formula, symmetry, method, E_f [eV/atom]
CsKPt3Se4, C2/c, r²SCAN+rVV10, -0.78
MgMnS2, C2/c, r2SCAN, -1.35